Task: estimate the HSE result for a water interstitial (H2O or 2 OH) in a-InGaZnO$_{4}$ (low density, 5.24 g cm⁻³) (mean over sites beside voids, Fermi level at the conduction band minimum, against water vapour) (remark: a learned potential made the glass; not checked against measurements, and a related check on crystals missed; without dispersion).
Answer: formation energy (charge 0, as two hydroxyls) -1.03 eV and formation energy (charge 0, as a whole molecule) -0.75 eV